monoclinic AlRuO3 (#13) was studied in r2SCAN, where its formation energy per atom equals -2.10 eV atom⁻¹.
Mn2Ga2C (P63/mmc) was studied in r2SCAN, where its formation energy per atom equals -0.10 eV atom⁻¹.
Co2B6O9F3(NO3) (R3) was studied in HSE06+D3, where its K_HSE06 equals 54 GPa, its shear modulus (HSE06) equals 32 GPa and its modulus of elasticity (HSE06) equals 79 GPa.
Within r2SCAN, the (015) surface of Nb2MnB4 (Immm) is found to have a specific surface energy of 2.69 J/m2.
orthorhombic Mg2(SO4)S (#74) was studied in r2SCAN+rVV10, where its volume per atom equals 14.2 Å³ per atom.
DyMn2Si2 (I4/mmm) was studied in r2SCAN (remark: 4f moments left out), where its magnetic moment equals 0.00 μB/atom. Experimentally, DyMn2Si2 (I4/mmm) has a saturation moment per atom of 1.31 μB (ThCr2Si2 type, powder, 4.2 K, at 20 kOe, Faraday method).
Mg2HgCdTe4 (Pmn21) was studied in r2SCAN+rVV10, where its formation energy per atom equals -0.67 eV atom⁻¹.
Ti2Mn4SnGe (P4/mmm) was studied in PBEsol, where its formation energy per atom equals -0.24 eV atom⁻¹.